Calculated properties

PET-OMAD-S (machine-learned potential) run on NbMo5N3 (P3m1) (remark: without LO-TO splitting) finished: highest phonon wavenumber at q = 0 (without LO–TO splitting) = 656 cm-1
r2SCAN0 run on MgPb₃S₂SeTe (I4mm) finished: theoretical minimum direct band gap = 2.155 eV, median optical transition energy E_med = 4.580 eV